Relaxed structures from a DFT study of these cases:
- interstitial O in Ru2Al3 (I4/mmm)
- interstitial O next to a vacancy of Al in Ru2Al3 (I4/mmm)
- off-center O on Al's site in Ru2Al3 (I4/mmm)
- off-center O on Ru's site in Ru2Al3 (I4/mmm)
- O at a vacancy of Ru near Ru on Al's site in Ru2Al3 (I4/mmm)

They can include metastable forms and reference structures, such as a clean host or a free molecule. Learned potentials proposed many of the starting structures, and made any amorphous part.

A periodic cell (Al147ORu98), relaxed in r2SCAN:
246
Lattice="0 0 -14.2891 -10.7692 -10.7692 7.1445 -10.7692 10.7692 7.1445" pbc="T T T"
Ru -1.539 -1.538 -12.743
Al -3.089 -3.081 -11.509
Al -3.089 0.004 -11.509
Al -3.085 3.088 -11.518
Al -4.626 -4.622 -9.92
Al -4.627 -1.538 -9.92
Al -1.551 -1.538 -9.939
Al -4.626 1.545 -9.92
Al -4.613 4.614 -9.915
Ru -6.157 -6.157 -8.656
Ru -6.16 -3.078 -8.659
Ru -3.087 -3.082 -8.67
Ru -6.16 0.001 -8.659
Ru -3.087 0.005 -8.67
Ru -6.157 3.08 -8.656
Ru -3.083 3.083 -8.658
Al -4.623 -1.538 -7.153
Al -1.568 -1.538 -7.193
Al -1.558 1.556 -7.169
Al -10.799 -10.727 -7.094
Al -10.771 -7.695 -7.14
Al -7.693 -4.615 -7.145
Al -4.624 -4.617 -7.15
Al -7.696 -1.538 -7.145
Al -7.693 1.538 -7.145
Al -4.624 1.54 -7.15
Al -10.771 4.618 -7.14
Al -7.686 4.615 -7.138
Al -4.611 4.613 -7.137
Al -10.799 7.65 -7.094
Al -7.629 7.62 -7.083
Ru -3.089 -3.082 -5.654
Ru -3.089 0.005 -5.654
Ru -0.039 0.024 -5.735
Ru -12.315 -9.219 -5.618
Ru -9.228 -9.215 -5.622
Ru -12.309 -6.15 -5.634
Ru -9.23 -6.148 -5.635
Ru -6.151 -6.15 -5.63
Ru -12.31 -3.076 -5.633
Ru -9.232 -3.075 -5.633
Ru -6.156 -3.076 -5.634
Ru -12.31 -0.001 -5.633
Ru -9.232 -0.001 -5.633
Ru -6.156 -0.001 -5.634
Ru -12.309 3.073 -5.634
Ru -9.23 3.071 -5.635
Ru -6.151 3.073 -5.63
Ru -3.078 3.075 -5.635
Ru -12.315 6.142 -5.618
Ru -9.228 6.139 -5.622
Ru -9.256 9.231 -5.566
Al -10.769 -7.679 -4.369
Al -7.688 -7.679 -4.368
Al -13.849 -4.612 -4.377
Al -10.77 -4.612 -4.375
Al -7.692 -4.611 -4.375
Al -4.611 -4.609 -4.373
Al -13.847 -1.538 -4.373
Al -10.771 -1.538 -4.374
Al -7.694 -1.538 -4.375
Al -4.612 -1.538 -4.378
Al -1.563 -1.538 -4.449
Al -13.849 1.536 -4.377
Al -10.77 1.535 -4.375
Al -7.692 1.534 -4.375
Al -4.611 1.532 -4.373
Al -1.539 1.527 -4.386
Al -13.855 4.605 -4.374
Al -10.769 4.602 -4.369
Al -7.688 4.602 -4.368
Al -4.603 4.602 -4.365
Al -7.689 7.689 -4.351
Al -10.777 -10.743 -4.34
Al -10.777 7.666 -4.34
Al -12.323 -9.212 -2.782
Al -9.224 -9.213 -2.78
Al -12.311 -6.147 -2.771
Al -9.23 -6.146 -2.769
Al -6.149 -6.145 -2.77
Al -15.384 -3.076 -2.771
Al -12.309 -3.076 -2.769
Al -9.232 -3.075 -2.77
Al -6.153 -3.074 -2.771
Al -3.064 -3.064 -2.762
Al -15.384 -0.001 -2.771
Al -12.309 -0.001 -2.769
Al -9.232 -0.002 -2.77
Al -6.153 -0.003 -2.771
Al -3.064 -0.012 -2.762
Al -15.382 3.079 -2.77
Al -12.311 3.07 -2.771
Al -9.23 3.069 -2.769
Al -6.149 3.068 -2.77
Al -3.07 3.068 -2.772
Al -12.323 6.136 -2.782
Al -9.224 6.136 -2.78
Al -6.143 6.143 -2.779
Al -9.231 9.231 -2.809
Ru -10.777 -10.758 -1.555
Ru -10.777 7.681 -1.555
Ru -10.771 -7.685 -1.516
Ru -7.688 -7.683 -1.514
Ru -16.907 -4.629 -1.502
Ru -13.846 -4.614 -1.51
Ru -10.769 -4.613 -1.511
Ru -7.691 -4.612 -1.511
Ru -4.612 -4.611 -1.514
Ru -16.925 -1.538 -1.518
Ru -13.848 -1.538 -1.51
Ru -10.771 -1.538 -1.511
Ru -7.692 -1.538 -1.511
Ru -4.617 -1.538 -1.511
Ru -13.846 1.537 -1.51
Ru -10.769 1.536 -1.511
Ru -7.691 1.535 -1.511
Ru -4.612 1.534 -1.514
Ru -1.54 1.533 -1.505
Ru -16.907 1.552 -1.502
Ru -13.852 4.609 -1.513
Ru -10.771 4.608 -1.516
Ru -7.688 4.606 -1.514
Ru -4.609 4.608 -1.513
Ru -7.685 7.684 -1.531
Ru -1.564 -1.538 -1.417
Al -9.23 9.231 -0.121
Al -9.227 -9.216 -0.022
Al -12.307 -6.153 0.001
Al -9.231 -6.154 0.001
Al -6.156 -6.151 0
Al -15.379 -3.08 0.005
Al -12.306 -3.077 0.002
Al -9.232 -3.076 0.001
Al -6.156 -3.079 0.001
Al -3.09 -3.09 0.022
Al -15.379 0.004 0.005
Al -12.306 0 0.002
Al -9.232 -0.001 0.001
Al -6.156 0.002 0.001
Al -3.09 0.013 0.022
Al -18.456 3.078 0.007
Al -15.381 3.08 0.007
Al -12.307 3.076 0.001
Al -9.231 3.077 0.001
Al -6.156 3.074 0
Al -3.075 3.074 -0.001
Al -12.327 6.136 -0.024
Al -9.227 6.139 -0.022
Al -6.142 6.141 -0.014
Al -18.398 0.073 0.062
Ru -10.809 7.669 1.41
Ru -10.77 -7.698 1.511
Ru -16.908 -4.626 1.534
Ru -13.841 -4.619 1.516
Ru -10.768 -4.618 1.513
Ru -7.695 -4.619 1.513
Ru -4.621 -4.62 1.514
Ru -16.912 -1.538 1.521
Ru -13.841 -1.538 1.513
Ru -10.769 -1.538 1.514
Ru -7.696 -1.538 1.512
Ru -4.622 -1.538 1.511
Ru -16.908 1.549 1.534
Ru -13.841 1.542 1.516
Ru -10.768 1.541 1.513
Ru -7.695 1.542 1.513
Ru -4.621 1.543 1.514
Ru -13.847 4.617 1.51
Ru -10.77 4.621 1.511
Ru -7.695 4.622 1.515
Ru -4.614 4.614 1.505
Ru -7.676 7.671 1.477
Al -12.304 -6.161 2.771
Al -9.233 -6.161 2.772
Al -6.16 -6.161 2.77
Al -15.372 -3.077 2.778
Al -12.304 -3.079 2.772
Al -9.232 -3.079 2.771
Al -6.16 -3.079 2.77
Al -18.458 0.003 2.794
Al -15.372 0 2.778
Al -12.304 0.002 2.772
Al -9.232 0.002 2.771
Al -6.16 0.002 2.77
Al -15.372 3.09 2.78
Al -12.304 3.084 2.771
Al -9.233 3.084 2.772
Al -6.16 3.084 2.77
Al -6.142 6.143 2.767
Al -12.308 6.165 2.759
Al -9.245 6.182 2.759
O -9.764 9.231 4.071
Al -10.769 -7.705 4.372
Al -13.838 -4.62 4.375
Al -10.768 -4.62 4.375
Al -7.696 -4.621 4.373
Al -16.913 -1.538 4.368
Al -13.838 -1.538 4.376
Al -10.768 -1.538 4.374
Al -7.697 -1.538 4.373
Al -16.912 1.549 4.365
Al -13.838 1.544 4.375
Al -10.768 1.544 4.375
Al -7.696 1.544 4.373
Al -13.839 4.624 4.373
Al -10.769 4.629 4.372
Al -7.696 4.626 4.373
Al -10.79 7.716 4.414
Al -7.665 7.666 4.412
Al -10.79 10.746 4.414
Ru -12.304 -6.161 5.633
Ru -9.232 -6.165 5.632
Ru -15.379 -3.079 5.63
Ru -12.305 -3.079 5.634
Ru -9.232 -3.08 5.632
Ru -18.454 0.008 5.613
Ru -15.379 0.002 5.63
Ru -12.305 0.002 5.634
Ru -9.232 0.003 5.632
Ru -15.378 3.084 5.631
Ru -12.304 3.084 5.633
Ru -9.232 3.088 5.632
Ru -12.309 6.16 5.64
Ru -9.228 6.179 5.638
Al -13.845 -4.614 7.144
Al -10.769 -4.616 7.144
Al -16.918 -1.538 7.131
Al -13.846 -1.538 7.145
Al -10.769 -1.538 7.145
Al -13.845 1.537 7.144
Al -10.769 1.539 7.144
Al -16.911 1.551 7.13
Al -13.845 4.619 7.144
Ru -18.445 0.021 8.621
Ru -15.383 3.078 8.65
Ru -15.39 -3.074 8.659
Ru -15.39 -0.002 8.659
Ru -18.465 3.07 8.659
Al -19.996 -1.538 9.571
Al -16.947 -1.538 9.916
Al -20.014 1.51 9.903
Al -16.911 1.55 9.912
Al -18.465 3.067 11.517
Al -18.434 0.026 11.556
Ru -19.997 1.513 12.783
Ru -19.886 -1.538 13.133

A periodic cell (Al147ORu98), relaxed in r2SCAN:
246
Lattice="0 0 -14.2891 -10.7692 -10.7692 7.1445 -10.7692 10.7692 7.1445" pbc="T T T"
Al -3.086 -3.083 -11.497
Al -3.142 0 -11.462
Al -3.086 3.083 -11.497
Al -4.62 -4.621 -9.908
Al -4.638 -1.554 -9.902
Al -4.638 1.554 -9.902
Al -4.62 4.621 -9.908
Ru -6.153 -6.155 -8.652
Ru -3.078 -3.079 -8.657
Ru -6.161 0 -8.651
Ru -3.079 0 -8.674
Ru -3.078 3.079 -8.657
Ru -6.153 6.155 -8.652
Ru -6.162 -3.083 -8.649
Ru -6.162 3.083 -8.649
Al -10.729 -7.669 -7.145
Al -7.69 -7.69 -7.145
Al -7.699 -4.62 -7.145
Al -7.7 -1.54 -7.145
Al -4.616 -1.537 -7.145
Al -1.538 -1.533 -7.145
Al -7.7 1.54 -7.145
Al -4.616 1.537 -7.145
Al -1.538 1.533 -7.145
Al -7.699 4.62 -7.145
Al -10.729 7.669 -7.145
Al -7.69 7.69 -7.145
Ru -12.308 -9.223 -5.582
Ru -9.221 -9.219 -5.617
Ru -12.308 -6.172 -5.625
Ru -9.227 -6.155 -5.627
Ru -6.153 -6.155 -5.637
Ru -12.308 -3.088 -5.634
Ru -9.235 -3.081 -5.633
Ru -6.162 -3.083 -5.64
Ru -3.078 -3.079 -5.632
Ru -12.308 0 -5.637
Ru -9.236 0 -5.635
Ru -6.161 0 -5.638
Ru -3.079 0 -5.615
Ru -12.308 3.088 -5.634
Ru -9.235 3.081 -5.633
Ru -6.162 3.083 -5.64
Ru -3.078 3.079 -5.632
Ru -12.308 6.172 -5.625
Ru -9.227 6.155 -5.627
Ru -6.153 6.155 -5.637
Ru -12.308 9.223 -5.582
Ru -9.221 9.219 -5.617
Al -10.76 -7.686 -4.353
Al -13.846 -4.619 -4.373
Al -10.77 -4.619 -4.373
Al -7.694 -4.618 -4.376
Al -4.62 -4.621 -4.381
Al -4.638 -1.554 -4.387
Al -13.843 -1.54 -4.375
Al -10.772 -1.54 -4.375
Al -7.699 -1.54 -4.379
Al -13.843 1.54 -4.375
Al -10.772 1.54 -4.375
Al -7.699 1.54 -4.379
Al -4.638 1.554 -4.387
Al -13.846 4.619 -4.373
Al -10.77 4.619 -4.373
Al -7.694 4.618 -4.376
Al -4.62 4.621 -4.381
Al -10.76 7.686 -4.353
Al -12.308 -9.221 -2.776
Al -6.152 -6.152 -2.768
Al -12.308 -6.147 -2.763
Al -9.226 -6.148 -2.763
Al -15.382 -3.078 -2.772
Al -12.308 -3.079 -2.77
Al -9.234 -3.078 -2.772
Al -6.169 -3.089 -2.78
Al -3.086 -3.083 -2.792
Al -15.381 0 -2.773
Al -12.308 0 -2.771
Al -9.234 0 -2.773
Al -6.163 0 -2.784
Al -3.142 0 -2.827
Al -15.382 3.078 -2.772
Al -12.308 3.079 -2.77
Al -9.234 3.078 -2.772
Al -6.169 3.089 -2.78
Al -3.086 3.083 -2.792
Al -12.308 6.147 -2.763
Al -9.226 6.148 -2.763
Al -6.152 6.152 -2.768
Al -12.308 9.221 -2.776
Ru -10.768 -7.69 -1.513
Ru -13.847 -4.613 -1.509
Ru -10.769 -4.613 -1.509
Ru -7.693 -4.614 -1.508
Ru -4.619 -4.614 -1.518
Ru -4.625 -1.55 -1.528
Ru -16.922 -1.54 -1.515
Ru -13.845 -1.538 -1.513
Ru -10.77 -1.538 -1.513
Ru -7.693 -1.54 -1.515
Ru -16.922 1.54 -1.515
Ru -13.845 1.538 -1.513
Ru -10.77 1.538 -1.513
Ru -7.693 1.54 -1.515
Ru -4.625 1.55 -1.528
Ru -13.847 4.613 -1.509
Ru -10.769 4.613 -1.509
Ru -7.693 4.614 -1.508
Ru -4.619 4.614 -1.518
Ru -10.768 7.69 -1.513
Al -9.23 -9.232 0
Al -15.383 -6.152 0
Al -12.308 -6.152 0
Al -9.232 -6.152 0
Al -15.383 -3.073 0
Al -12.308 -3.074 0
Al -9.233 -3.073 0
Al -6.156 -3.079 0
Al -3.117 -3.1 0
Al -21.234 0 0
Al -18.425 0 0
Al -15.38 0 0
Al -12.308 0 0
Al -9.235 0 0
Al -6.19 0 0
Al -3.381 0 0
O -1.538 0 0
Al -15.383 3.073 0
Al -12.308 3.074 0
Al -9.233 3.073 0
Al -6.156 3.079 0
Al -3.117 3.1 0
Al -15.383 6.152 0
Al -12.308 6.152 0
Al -9.232 6.152 0
Al -9.23 9.232 0
Ru -10.768 -7.69 1.513
Ru -13.847 -4.613 1.509
Ru -10.769 -4.613 1.509
Ru -7.693 -4.614 1.508
Ru -4.619 -4.614 1.518
Ru -4.625 -1.55 1.528
Ru -16.922 -1.54 1.515
Ru -13.845 -1.538 1.513
Ru -10.77 -1.538 1.513
Ru -7.693 -1.54 1.515
Ru -16.922 1.54 1.515
Ru -13.845 1.538 1.513
Ru -10.77 1.538 1.513
Ru -7.693 1.54 1.515
Ru -4.625 1.55 1.528
Ru -13.847 4.613 1.509
Ru -10.769 4.613 1.509
Ru -7.693 4.614 1.508
Ru -4.619 4.614 1.518
Ru -10.768 7.69 1.513
Al -12.308 -9.221 2.776
Al -6.152 -6.152 2.768
Al -12.308 -6.147 2.763
Al -9.226 -6.148 2.763
Al -18.446 -3.089 2.78
Al -15.382 -3.078 2.772
Al -12.308 -3.079 2.77
Al -9.234 -3.078 2.772
Al -6.169 -3.089 2.78
Al -21.474 0 2.827
Al -18.452 0 2.784
Al -15.381 0 2.773
Al -12.308 0 2.771
Al -9.234 0 2.773
Al -6.163 0 2.784
Al -18.446 3.089 2.78
Al -15.382 3.078 2.772
Al -12.308 3.079 2.77
Al -9.234 3.078 2.772
Al -6.169 3.089 2.78
Al -12.308 6.147 2.763
Al -9.226 6.148 2.763
Al -6.152 6.152 2.768
Al -12.308 9.221 2.776
Al -10.76 -7.686 4.353
Al -13.846 -4.619 4.373
Al -10.77 -4.619 4.373
Al -7.694 -4.618 4.376
Al -19.977 -1.554 4.387
Al -16.916 -1.54 4.379
Al -13.843 -1.54 4.375
Al -10.772 -1.54 4.375
Al -7.699 -1.54 4.379
Al -16.916 1.54 4.379
Al -13.843 1.54 4.375
Al -10.772 1.54 4.375
Al -7.699 1.54 4.379
Al -19.977 1.554 4.387
Al -13.846 4.619 4.373
Al -10.77 4.619 4.373
Al -7.694 4.618 4.376
Al -10.76 7.686 4.353
Ru -12.308 -9.223 5.582
Ru -9.221 -9.219 5.617
Ru -12.308 -6.172 5.625
Ru -9.227 -6.155 5.627
Ru -18.453 -3.083 5.64
Ru -15.381 -3.081 5.633
Ru -12.308 -3.088 5.634
Ru -9.235 -3.081 5.633
Ru -21.536 0 5.615
Ru -18.454 0 5.638
Ru -15.379 0 5.635
Ru -12.308 0 5.637
Ru -9.236 0 5.635
Ru -18.453 3.083 5.64
Ru -15.381 3.081 5.633
Ru -12.308 3.088 5.634
Ru -9.235 3.081 5.633
Ru -12.308 6.172 5.625
Ru -9.227 6.155 5.627
Ru -12.308 9.223 5.582
Ru -9.221 9.219 5.617
Al -16.916 -4.62 7.145
Al -13.843 -4.623 7.145
Al -10.773 -4.623 7.145
Al -16.916 -1.54 7.145
Al -13.844 -1.543 7.145
Al -10.772 -1.543 7.145
Al -16.916 1.54 7.145
Al -13.844 1.543 7.145
Al -10.772 1.543 7.145
Al -16.916 4.62 7.145
Al -13.843 4.623 7.145
Al -10.773 4.623 7.145
Ru -18.453 -3.083 8.649
Ru -18.453 3.083 8.649
Ru -15.381 -3.081 8.656
Ru -21.536 0 8.674
Ru -18.454 0 8.651
Ru -15.379 0 8.654
Ru -15.381 3.081 8.656
Al -19.977 -1.554 9.902
Al -16.916 -1.54 9.91
Al -16.916 1.54 9.91
Al -19.977 1.554 9.902
Al -18.446 -3.089 11.509
Al -21.474 0 11.462
Al -18.452 0 11.505
Al -18.446 3.089 11.509

A periodic cell (Al146ORu98), relaxed in r2SCAN:
245
Lattice="0 0 -14.2891 -10.7692 -10.7692 7.1445 -10.7692 10.7692 7.1445" pbc="T T T"
Ru -1.529 1.524 -12.788
Al -3.057 -0.02 -11.527
Al -4.612 -4.614 -9.922
Al -4.61 -1.541 -9.918
Al -4.606 1.534 -9.918
Al -1.531 1.522 -9.931
Al -4.609 4.609 -9.917
Ru -6.159 -6.151 -8.665
Ru -6.149 -3.074 -8.656
Ru -6.148 -0.001 -8.657
Ru -3.07 -0.005 -8.66
Ru -6.148 3.073 -8.656
Ru -3.07 3.071 -8.66
Ru -6.151 6.149 -8.661
Al -7.677 -7.655 -7.145
Al -7.684 -4.605 -7.145
Al -7.69 -1.534 -7.145
Al -4.609 -1.537 -7.145
Al -7.688 1.534 -7.145
Al -4.608 1.534 -7.145
Al -7.689 4.61 -7.145
Al -4.613 4.611 -7.145
Al -7.675 7.664 -7.145
Ru -6.159 -6.151 -5.624
Ru -12.316 -6.127 -5.621
Ru -9.222 -6.127 -5.621
Ru -12.311 -3.071 -5.629
Ru -9.227 -3.071 -5.629
Ru -6.149 -3.074 -5.633
Ru -12.31 0 -5.631
Ru -9.228 0 -5.631
Ru -6.148 -0.001 -5.632
Ru -3.07 -0.005 -5.629
Ru -12.31 3.07 -5.633
Ru -9.229 3.07 -5.633
Ru -6.148 3.073 -5.633
Ru -3.07 3.071 -5.629
Ru -12.309 6.136 -5.632
Ru -9.229 6.136 -5.632
Ru -6.151 6.149 -5.628
Ru -12.314 9.203 -5.649
Ru -9.224 9.203 -5.649
Al -13.822 -7.698 -4.373
Al -7.716 -7.698 -4.373
Al -13.859 -4.597 -4.364
Al -10.769 -4.6 -4.359
Al -7.68 -4.597 -4.364
Al -4.612 -4.614 -4.367
Al -13.85 -1.535 -4.372
Al -10.769 -1.535 -4.371
Al -7.688 -1.535 -4.372
Al -4.61 -1.541 -4.371
Al -13.851 1.537 -4.374
Al -10.769 1.537 -4.374
Al -7.687 1.537 -4.374
Al -4.606 1.534 -4.371
Al -1.531 1.522 -4.359
Al -13.849 4.607 -4.373
Al -10.769 4.606 -4.372
Al -7.69 4.607 -4.373
Al -4.609 4.609 -4.372
Al -13.835 7.695 -4.386
Al -10.769 7.678 -4.383
Al -7.704 7.695 -4.386
Al -10.769 10.698 -4.413
Al -10.769 -7.644 -4.341
Al -6.16 -6.16 -2.773
Al -12.319 -6.137 -2.764
Al -9.22 -6.137 -2.764
Al -15.387 -3.074 -2.768
Al -12.31 -3.07 -2.765
Al -9.228 -3.07 -2.765
Al -6.151 -3.074 -2.768
Al -15.391 0.001 -2.77
Al -12.311 0.003 -2.769
Al -9.228 0.003 -2.769
Al -6.148 0.001 -2.77
Al -3.057 -0.02 -2.762
Al -15.392 3.073 -2.77
Al -12.311 3.073 -2.769
Al -9.228 3.073 -2.769
Al -6.147 3.073 -2.77
Al -12.31 6.148 -2.773
Al -9.229 6.148 -2.773
Al -6.157 6.155 -2.777
Al -12.309 9.214 -2.77
Al -9.229 9.214 -2.77
Ru -10.769 -7.695 -1.531
Ru -7.7 -7.698 -1.516
Ru -13.85 -4.612 -1.508
Ru -10.769 -4.611 -1.509
Ru -7.688 -4.612 -1.508
Ru -16.916 -1.542 -1.512
Ru -13.848 -1.535 -1.51
Ru -10.769 -1.534 -1.51
Ru -7.69 -1.535 -1.51
Ru -4.623 -1.542 -1.512
Ru -16.947 1.537 -1.519
Ru -13.858 1.538 -1.51
Ru -10.769 1.538 -1.508
Ru -7.681 1.538 -1.51
Ru -4.591 1.537 -1.519
Ru -1.529 1.524 -1.501
Ru -13.851 4.611 -1.512
Ru -10.769 4.61 -1.512
Ru -7.687 4.611 -1.512
Ru -13.846 7.686 -1.509
Ru -10.769 7.684 -1.51
Ru -7.692 7.686 -1.509
Ru -10.769 10.76 -1.52
Al -12.299 -9.235 0
Al -9.239 -9.235 0
Al -12.304 -6.158 0
Al -9.234 -6.158 0
Al -6.156 -6.158 0
Al -15.388 -3.078 0
Al -12.308 -3.073 0
Al -9.231 -3.073 0
Al -6.151 -3.078 0
Al -18.456 -0.036 0
Al -15.393 0.004 0
Al -12.311 0.001 0
Al -9.228 0.001 0
Al -6.145 0.004 0
Al -3.083 -0.036 0
Al -15.395 3.075 0
Al -12.312 3.076 0
Al -9.226 3.076 0
Al -6.144 3.075 0
Al -15.388 6.148 0
Al -12.309 6.148 0
Al -9.23 6.148 0
Al -6.151 6.148 0
Al -12.305 9.225 0
Al -9.233 9.225 0
Ru -10.769 -7.695 1.531
Ru -7.7 -7.698 1.516
Ru -13.85 -4.612 1.508
Ru -10.769 -4.611 1.509
Ru -7.688 -4.612 1.508
Ru -16.916 -1.542 1.512
Ru -13.848 -1.535 1.51
Ru -10.769 -1.534 1.51
Ru -7.69 -1.535 1.51
Ru -4.623 -1.542 1.512
Ru -20.01 1.524 1.501
Ru -16.947 1.537 1.519
Ru -13.858 1.538 1.51
Ru -10.769 1.538 1.508
Ru -7.681 1.538 1.51
Ru -4.591 1.537 1.519
Ru -13.851 4.611 1.512
Ru -10.769 4.61 1.512
Ru -7.687 4.611 1.512
Ru -13.846 7.686 1.509
Ru -10.769 7.684 1.51
Ru -7.692 7.686 1.509
Ru -10.769 10.76 1.52
Al -6.16 -6.16 2.773
Al -12.319 -6.137 2.764
Al -9.22 -6.137 2.764
Al -15.387 -3.074 2.768
Al -12.31 -3.07 2.765
Al -9.228 -3.07 2.765
Al -6.151 -3.074 2.768
Al -18.482 -0.02 2.762
Al -15.391 0.001 2.77
Al -12.311 0.003 2.769
Al -9.228 0.003 2.769
Al -6.148 0.001 2.77
Al -15.392 3.073 2.77
Al -12.311 3.073 2.769
Al -9.228 3.073 2.769
Al -6.147 3.073 2.77
Al -12.31 6.148 2.773
Al -9.229 6.148 2.773
Al -6.157 6.155 2.777
Al -12.309 9.214 2.77
Al -9.229 9.214 2.77
Al -10.769 -7.644 4.341
Al -13.822 -7.698 4.373
Al -7.716 -7.698 4.373
Al -13.859 -4.597 4.364
Al -10.769 -4.6 4.359
Al -7.68 -4.597 4.364
Al -16.928 -1.541 4.371
Al -13.85 -1.535 4.372
Al -10.769 -1.535 4.371
Al -7.688 -1.535 4.372
Al -20.007 1.522 4.359
Al -16.933 1.534 4.371
Al -13.851 1.537 4.374
Al -10.769 1.537 4.374
Al -7.687 1.537 4.374
Al -13.849 4.607 4.373
Al -10.769 4.606 4.372
Al -7.69 4.607 4.373
Al -13.835 7.695 4.386
Al -10.769 7.678 4.383
Al -7.704 7.695 4.386
Al -10.769 10.698 4.413
Ru -15.379 -6.151 5.624
Ru -12.316 -6.127 5.621
Ru -9.222 -6.127 5.621
Ru -15.389 -3.074 5.633
Ru -12.311 -3.071 5.629
Ru -9.227 -3.071 5.629
Ru -18.468 -0.005 5.629
Ru -15.391 -0.001 5.632
Ru -12.31 0 5.631
Ru -9.228 0 5.631
Ru -15.391 3.073 5.633
Ru -12.31 3.07 5.633
Ru -9.229 3.07 5.633
Ru -15.387 6.149 5.628
Ru -12.309 6.136 5.632
Ru -9.229 6.136 5.632
Ru -12.314 9.203 5.649
Ru -9.224 9.203 5.649
O -10.769 -9.2 7.145
Al -13.861 -7.655 7.145
Al -10.769 -7.389 7.145
Al -13.854 -4.605 7.145
Al -10.769 -4.573 7.145
Al -16.929 -1.537 7.145
Al -13.848 -1.534 7.145
Al -10.769 -1.532 7.145
Al -16.931 1.534 7.145
Al -13.85 1.534 7.145
Al -10.769 1.533 7.145
Al -13.849 4.61 7.145
Al -10.769 4.61 7.145
Al -13.863 7.664 7.145
Al -10.769 7.682 7.145
Ru -15.379 -6.151 8.665
Ru -15.389 -3.074 8.656
Ru -18.468 -0.005 8.66
Ru -15.391 -0.001 8.657
Ru -15.391 3.073 8.656
Ru -15.387 6.149 8.661
Al -16.928 -1.541 9.918
Al -20.007 1.522 9.931
Al -16.933 1.534 9.918
Al -18.482 -0.02 11.527
Ru -20.01 1.524 12.788
